DFT-PBE gives rutile WO2 [P42/mnm] (remark: doubtful) a density of states within about 0.2 eV of the Fermi level of 0.281 states/eV per atom. DFT-PBEsol gives rhombohedral Cu2OS [R-3m] a density of states within about 0.2 eV of the Fermi level of 0.522 states/eV per atom and a mean Fermi velocity of 4.804 10⁵ m/s. DFT (LDA) gives TaInS2 [P-6m2] a density of states within about 0.2 eV of the Fermi level of 0.317 states/eV per atom and a mean Fermi velocity of 5.069 10⁵ m/s. PBE+D3(BJ) gives hexagonal ReSSe [P6_3mc] (at 1 GPa) (remark: doubtful: the k-mesh, or the interpolation on it, may be too coarse) a density of states within about 0.2 eV of the Fermi level of 0.706 states/eV per atom. LDA (VWN) predicts that Mo3Cr3Ga2 [R32] has a density of states within about 0.2 eV of the Fermi level of 0.628 states/eV per atom. DFT (LDA) gives tetragonal RuWO5 [I4mm] (on the lattice of SnWO5) a density of states within about 0.2 eV of the Fermi level of 0.419 states/eV per atom, a spin polarisation near the Fermi level of -29.59 % and a largest spin moment on one atom of 2.013 μB. DFT-PBEsol gives rhombohedral ordered In0.5Ga0.5Sb0.5As0.5 [R3m] a density of states within about 0.2 eV of the Fermi level of 0.109 states/eV per atom. DFT-PBEsol predicts that rhombohedral CGe2Si7 [R3m] (remark: doubtful) has a density of states within about 0.2 eV of the Fermi level of 0.090 states/eV per atom.